Calculated properties

Crystal; Case; Method; Remark; Molecular adsorption energy (negative if bound) [eV]
NH₂/H-terminated Si(100)-(2×1) (one of each per dimer, all NH₂ on the same side of the dimer row); "MoCl5 adsorbed on a full inhibitor layer of butanethiol (bound by BuSH + NH2* → C4H9S* + NH3; 3.4 per nm²), simulation cell cross-section 1.18 nm²"; HSE06-D3(BJ)//r²SCAN+rVV10; "not checked against measurements; its electronic state is in doubt"; -0.63
clean Ru(0001); "bis(ethylcyclopentadienyl)ruthenium adsorbed on a full inhibitor layer of phenylphosphonic acid (bound by PhPO3H2 → PC6H6O3* + ½ H2; 1.9 per nm²), simulation cell cross-section 1.57 nm²"; rev-vdW-DF2//r²SCAN+rVV10; not checked against measurements; -1.04
amorphous HfO2 with 6.7 OH per nm²; "trichloro(cyclopentadienyl)hafnium adsorbed on a full inhibitor layer of aniline (bound by aniline + OH* → C6H6N* + H2O; 4.2 per nm²), less one molecule per cell,, 1.19 nm² cell"; rev-vdW-DF2//r²SCAN+rVV10; "not checked against measurements; one patch of a glass that a learned potential made"; -0.64
bare W(110); "H2O adsorbed on a full inhibitor layer of HCOOH (bound by HCOOH → CHO2* + ½ H2; 7.4 per nm²), 1.48 nm² cell"; optB88-vdW//r²SCAN+rVV10; r2SCAN+rVV10 missed its lab check on layers' densities and losses; -0.59
pristine TiN(100); "bis(ethylcyclopentadienyl)ruthenium adsorbed on a full inhibitor layer of 2,2,6,6-tetramethyl-3,5-heptanedione (enol) (bound by Hthd → C11H19O2* + ½ H2; 1.7 per nm²), less one molecule per cell,, simulation cell cross-section 1.78 nm²"; r²SCAN+rVV10; not checked against measurements; -1.40
clean Cu(110); "MoO2Cl2 adsorbed on a full inhibitor layer of (dimethylamino)trimethylsilane (bound by SiMe3(NMe2) → SiC5H14N* + ½ H2; 1.9 per nm²), simulation cell cross-section 1.08 nm²"; optB88-vdW//r²SCAN+rVV10; not checked against measurements; -1.51
amorphous SiO₂ with 4.1 OH/nm²; "RuO4 adsorbed on a full inhibitor layer of (dimethylamino)dimethyl(octyl)silane (bound by SiMe2(nOct)(NMe2) + H* → SiC10H23* + C2H7N; 2.8 per nm²), less one molecule per cell,, simulation cell cross-section 1.45 nm²"; r²SCAN+rVV10; "not checked against measurements; a better pose may have been missed; one patch of a glass that a learned potential made; the reference layer relaxed to a lower form; the slab has a lower form"; -0.45
amorphous Si3N4 with 4.3 NH2 and 4.3 NH per nm², carrying the product of N-H* + Ru(dmpd)2 → N-Ru(dmpd)* + Hdmpd; H2 adsorbed, simulation cell cross-section 1.16 nm²; ωB97M-V//r²SCAN+rVV10; "not checked against measurements; one patch of a glass that a learned potential made; the precursor's own reaction is doubtful; the slab has a lower form"; -0.22
wurtzite CoO(0001) with 5.7 bridging OH per nm² (a model of native cobalt oxide); Mo(C6H6)2 adsorbed, simulation cell cross-section 1.40 nm²; rev-vdW-DF2//r²SCAN+rVV10; "not checked against measurements; a structure isn't fully relaxed; this method nearly closes the oxide's gap"; -0.66
bare Rh(111); "tetrakis(dimethylamido)hafnium adsorbed on a full inhibitor layer of (dimethylamino)trimethylsilane (bound by SiMe3(NMe2) → SiC5H14N* + ½ H2; 2.0 per nm²), 0.99 nm² cell"; r²SCAN+rVV10; "not checked against measurements; r2SCAN+rVV10's magnetism here may be an artefact"; -1.02
clean Mo(110); "MoF6 adsorbed on a full inhibitor layer of acetic acid (bound by AcOH → C2H3O* + O* + ½ H2; 3.9 per nm²), simulation cell cross-section 1.54 nm²"; rev-vdW-DF2//r²SCAN+rVV10; "not checked against measurements; the adsorbed precursor is ionized, so this holds only at about one per cell"; -0.96